DFT results

- Ge vacancy near the relaxed Si0.25Ge0.75(001)/SiO2 interface, distance into Si0.25Ge0.75 from interface 2: 6.1 Å, first coordination shell of 3 Ge and 1 Si: HSE (remark: one site in one model; this method missed its lab check) Fermi level position above the Si0.25Ge0.75 VBM where the stable charge state changes between 0 and -1 0.18 eV, thermodynamic transition level (0/-1), energy below the conduction band edge of Si0.25Ge0.75 0.65 eV, 0/-1 CTL referenced to the VBM of amorphous SiO2 4.55 eV, CTL (0/-1) depth below the a-SiO2 CBM 2.92 eV